Computed values

aqueous dissociation ([Bi(C$_{4}$H$_{5}$O$_{6}$)(H$_{2}$O)$_{7}$]^2+ = [Bi(C$_{4}$H$_{4}$O$_{6}$)(H$_{2}$O)$_{5}$]^+ + 2 H$_{2}$O + H^+), ligand, in any protonation state: L-tartrate
functional: LC-ωPBE-D3(BJ)/SMD//B3LYP-D4 with no outer waters and a literature proton hydration energy
remark: the same calculation in ωB97M-V/SMD missed its lab check; the method's mean absolute error on like measurements is 4.1 log units
dissociation constant (pKa, 25 °C): -4.7

alpha-GaN, vacancy–sulfur complex (Vac$_\text{Ga}$–S$_\text{N}$), net spin 1 μB at charge -1 and 0 μB at charge -2
functional: HSE06 + one-dimensional multiphonon theory
remark: from an extrapolated curve; other routes probably dominate; such values missed their lab check badly, and real capture can be far faster
direct multiphonon hole capture cross-section at 300 K, charge state -2: 6.4e-20 cm²
direct multiphonon hole capture cross-section at 150 K, charge state -2: 2.9e-20 cm²
direct multiphonon hole capture cross-section at 450 K, charge state -2: 2.7e-19 cm²
hole capture coefficient C$_{p}$ at 300 K by direct multiphonon capture, initial charge state -2: 6.5e-13 cm³/s
E$_{a}$ of the hole-capture cross-section σ$_{p}$(T) around 300 K (initial charge state q = -2): 0.07 eV

the reaction MoO2(acac)2* → MoO2(acac)* + acac* on Mo(321) precovered with 9.0 NH per nm², 1.67 nm² cell, acac: acetylacetonate
functional: harmonic transition-state theory on r2SCAN+rVV10//rev-vdW-DF2
remark: the same calculation in rev-vdW-DF2 missed its lab check on clean surfaces' barriers; the layer rearranges into a higher form than its reference, and a lower one may exist; the barrier may be far too high, as the path may not begin at the reactant's lowest pose; the surface itself rearranges; the search may have missed a lower arrangement of the layer; only an estimate, as no saddle converged; may be too fast, as any rise to the separated fragments isn't counted
decadic logarithm of the forward rate coefficient in s⁻¹ at 200 °C: -1.6
decadic logarithm of the forward rate coefficient in s⁻¹ at 300 °C: 1.0
decadic logarithm of the forward rate coefficient in s⁻¹ at 400 °C: 2.9

HfSiO$_{4}$ (I4$_{1}$/amd), vanadium-for-silicon substitution
functional: HSE06
remark: this method missed its lab check on levels
PL band width W(300 K) for electron capture by the +1 state: 0.87 eV

slab model of the monoclinic ZrO$_{2}$ (010) surface (P21/c, free-standing, 5 cation layers), bare
functional: r2SCAN+rVV10
remark: not checked against measurements
⟨d$_{M}$–O⟩ for surface μ_2-O: 1.99 angstrom
average Bader charge of 2-fold coordinated surface O: -1.24 e
⟨d$_{M}$–O⟩ for surface μ_4-O: 2.23 angstrom
average Bader charge of 4-fold coordinated surface O: -1.38 e

gaseous CHF2CF2CHF2, name: 1,1,2,2,3,3-hexafluoropropane
functional: binary-encounter-Bethe (BEB) theory on G0W0 levels//ωB97X-D3(BJ)
remark: not checked against measurements
peak position of the electron-impact ionization cross section: 114 eV

zinc-blende GaP, gold-for-gallium substitution, in its lowest form at each charge
functional: r2SCAN
remark: the spin is unsure; not checked against measurements
minimum principal component of the elastic dipole tensor for q = 0 (positive = expansive): -1.4 eV
middle principal value of the elastic dipole tensor P$_{ij}$ at q = 0 (positive = expands the crystal): -0.6 eV
maximum eigenvalue of the elastic dipole tensor P$_{ij}$ for q = 0 (positive = expansive): 6.2 eV

hydroxylated α-Al2O3(0001), with 15.3 bridging OH per nm², reaction O-H* + TaF5 → O-TaF4* + HF (first ligand exchange), 1.37 nm² cell
functional: RPBE//r2SCAN+rVV10
remark: not checked against measurements; includes a rearrangement of the surface
energy change on reactant adsorption (adsorbed minus separated): -0.68 eV

monoclinic HfO$_{2}$(001) hydroxylated to 7.6 bridged OH groups/nm², C atom (in C4HF6; bonded to 2 C and F) of reacted hexafluorobutadiene (turned into C4HF6 (with H from the slab, on Hf and O)), coverage 0.95 per nm²
functional: r2SCAN+rVV10
remark: other products may be lower
shortest C-C bond distance: 1.33 angstrom
longest C–C bond length: 1.46 angstrom
bond distance R(C–F): 1.34 angstrom
height above the topmost non-hydrogen atom of the adsorbate-free surface: 3.0 angstrom

single-layer α-In$_{2}$Se$_{3}$-structured AlInS$_{3}$ with atomic planes S/Al/S/In/S from the bottom up, the polar form is the one with its fourfold metal below, in the reversed form with its fourfold metal above, on the polar form's lattice
functional: LDA
remark: not checked against measurements
VB edge position relative to E$_{vac}$ on the upper side: -5.723 eV
CBM vs. vacuum (top surface): -4.080 eV

AuAl$_{2}$ (Fm$\bar{3}$m), freestanding (111) thin film (t = 0.35 nm), 3 atomic layers, both faces Al-terminated and cut 0.87 Å above the next Au layer, 300 K, current along [10-1]
functional: PBEsol + non-self-consistent spin-orbit coupling on rescaled r2SCAN geometries
remark: not checked against measurements
ballistic conductance per unit width: 4.59 G₀/nm
ballistic conductance per unit area: 1.03 ×10¹⁵ S/m²
area-normalized ballistic conductance relative to bulk: 1.54
CRTA conductivity divided by the bulk value at identical τ: 1.51

short-circuited Pt(111)/wurtzite Al$_{0.67}$Sc$_{0.33}$N(0001)/Pt(111) capacitor, 8 cation planes thick, ordered alloy with zigzag chains of the rarer cation, fcc Pt strained to fit the film, abrupt single-domain model, with Sc in place of all the outermost cations at its top interface, polarized toward the top interface, planes counted from the interface that the polarization points away from
functional: r2SCAN+rVV10
remark: not checked against measurements
Fermi-level density of states of cation layer 1: 0.022 per eV per cation
Fermi-level density of states of cation layer 2: 0.0024 per eV per cation
Fermi-level density of states of cation layer 3: 0.00033 per eV per cation
Fermi-level density of states of cation layer 4: 8.2e-05 per eV per cation
Fermi-level density of states of cation layer 5: 0.00015 per eV per cation
Fermi-level density of states of cation layer 6: 0.00064 per eV per cation

Ta$_{4}$N$_{5}$ (I4/m), cadmium interstitial
functional: RPBE on r2SCAN geometries
remark: not checked against measurements
solution energy of Cd relative to bulk Cd: 4.71 eV

Nb (Im$\bar{3}$m), chlorine interstitial, under 1 bar of Cl2, if no compound forms
functional: r2SCAN+rVV10 on rescaled r2SCAN geometries
remark: not checked against measurements
log10 of the equilibrium concentration of dissolved Cl in atoms per host atom at 100 °C: -12.0
log10 of the equilibrium concentration of dissolved Cl in atoms per host atom at 400 °C: -8.6
log10 of the equilibrium concentration of dissolved Cl in atoms per host atom at 800 °C: -7.0

amorphous oxide of In and Ga in the atomic ratio 1:2, O atom (bonded to 1 In and 3 Ga at 1.88 to 2.53 Å), defect-free, quenched sample 8
functional: r2SCAN
remark: such values missed their lab check; a learned potential made the glass
oxygen-17 quadrupolar coupling C_Q: 3.48 MHz
η (EFG): 0.47

the reaction Al(C2H5)* → Al* + C2H5* on Al-terminated Ni2Al3(10-11)
functional: rev-vdW-DF2
remark: this method puts whole depositions too far uphill
reaction energy at infinite separation of the adsorbed species: -0.30 eV

Cu (Fm-3m), free-standing 1.24 nm thick (111) film, 6 atomic layers, with 9 Cl atoms/nm² adsorbed in an ordered layer on the top face, 300 K, current along [1-21]
functional: PBEsol on rescaled r2SCAN geometries
remark: not checked against measurements; the adsorbed atoms are so close that they probably repel and overlap
ballistic conductance per unit width: 17.6 G₀/nm
ballistic conductance per unit area: 1.11 ×10¹⁵ S/m²
area-normalized ballistic conductance relative to bulk: 0.972
CRTA conductivity divided by the bulk value at identical τ: 0.837
G$_{bal}$/G$_{bal}$,clean along the same crystal direction: 0.972

monoclinic (P21/c) HfO$_{2}$ with Gd on 12.5% of cation sites and F on 6.25% of anion sites, stress-free, one quasi-random Hf28Gd4O60F4 cell
functional: r2SCAN+rVV10
remark: not checked against measurements
VRH bulk modulus: 181 GPa
shear modulus G (VRH): 91 GPa

Sc substituting for one Cu atom at a depth of 1.0 Å in Al-terminated θ-CuAl$_{2}$(001), Sc relaxes off the site
functional: rev-vdW-DF2
remark: this method missed its lab check on pure metals; a whole plane shifted sideways, so it may depend on the slab's size; reference state: in this small cell a structure with slid planes lies lower
energy change on moving the impurity to this site from an equivalent site 3.5 Å below the surface: -1.05 eV

the reaction CCCC(C)O* → CCCCC* + O* on Al/Cu-terminated η2-CuAl(001) (axes b < c < a)
functional: optB88-vdW//rev-vdW-DF2
remark: the same calculation in rev-vdW-DF2 missed its lab check; the surface itself rearranges
activation barrier relative to the adsorbed reactant: 1.16 eV

Ge-substituted α-Ga$_{2}$O$_{3}$ (R-3c, 1.56% Ge on the Ga site, 6.5×10²⁰ cm⁻³), periodic array of neutral dopants, at the undoped r2SCAN lattice, no spin-orbit coupling
functional: LAK on r2SCAN geometries
remark: not checked against measurements
height of the Fermi level above the conduction band bottom: 0.860 eV

TS2 of Si-N bond scission in the Si(NH$_{2}$)$_{3}$-NH$_{2}$ cluster (silicon nitride model) under aqueous acid hydrolysis by H$_{3}$O⁺, no further explicit waters, etchant at 1 mol/L, associative path; at this point: Si-N breaks
functional: ωB97M-V/SMD//B3LYP-D4
Wiberg bond index of the Si–N bond to the leaving group: 0.10
intrinsic atomic orbital partial charge on the central silicon atom: 1.82 e
charge of the departing N atom in the intrinsic atomic orbital basis: -0.85 e

Ge-Ge bond cleavage in Ge(GeH$_{3}$)$_{2}$(OH)-GeH$_{3}$ (a cluster model of germanium) by NH$_{2}$O⁻ in aqueous solution, 3 further explicit waters, etchant at 1 mol/L, associative path
functional: PBE0-D3(BJ)/SMD//B3LYP-D4
remark: this method missed its lab check
ΔG$_{RC}$ relative to isolated reactants (T = 25 °C): -1.2 kJ/mol
ΔG$_{TS1}$ referenced to the separate reactants (Ge–O bond making and H transfer, T = 25 °C): 26.0 kJ/mol
relative Gibbs energy of intermediate 1 (adduct, 25 °C, separated reactants = 0): 19.3 kJ/mol
relative free energy of the bond-cleaved second intermediate bearing a new group on its center (25 °C, sum of isolated reactants set to zero): 57.0 kJ/mol
Gibbs free energy change at 25 °C from the isolated reactants to the third transition state (transfer of hydrogen): 80.9 kJ/mol
ΔG of the product complex vs. separated reactants (25 °C): 22.5 kJ/mol

S-site-doped 2H-MoS$_{2}$ (P63/mmc) with an atomic ratio Br/(S + Br) of 2.08% (7.7×10²⁰ cm⁻³), bulk layered crystal, periodic array of neutral dopants, at the undoped r2SCAN+rVV10 lattice, a competing form, site symmetry m
functional: r2SCAN+rVV10
remark: not checked against measurements
energy above the most stable configuration (3m site symmetry): -0.03 eV
average Br nearest-neighbor distance: 2.667 angstrom
minimum nearest-neighbor bond length d$_{min}$ of Br: 2.608 angstrom
longest bond length around Br: 2.785 angstrom
shift of Br away from its nominal lattice site: 0.33 angstrom
net magnetisation per impurity atom: 0.98 Bohr magnetons